r2SCAN on r2SCAN+rVV10 geometries run on substrate-free brookite-type TiO2 film ((100) orientation, 6 cation layers), planes indexed using lattice constants 9.2, 5.4, 5.1 Å, after adsorption of 1 HF on each face of the 28 Å² cell (remark: not checked against measurements; these methods wrongly put other TiO2 phases below rutile) finished: energy relative to the bulk rutile (P42/mnm) phase and free HF at 0 K = 26.8 meV per cation, energy of the crystal that it was cut from relative to the bulk rutile (P42/mnm) phase = -28.7 meV per cation